Computed values

crystal & system & method & remark & gallium-71 quadrupolar coupling C_Q [MHz] & quadrupolar asymmetry \\
\hline
amorphous InGaZnO4 of low density (5.53 g/cm³) & Ga atom (bonded to 4 O; 3.42 Å from the defect) (the higher in coupling of 2 such) at interstitial H (charge +1; as a hydroxyl; nearest metals Ga at 2.3 Å, Zn at 2.6 Å, Zn at 2.7 Å, Ga at 2.9 Å and In at 3.1 Å) & r2SCAN meta-GGA & such values missed their lab check; a learned potential made the glass & 22.3 & 0.29 \\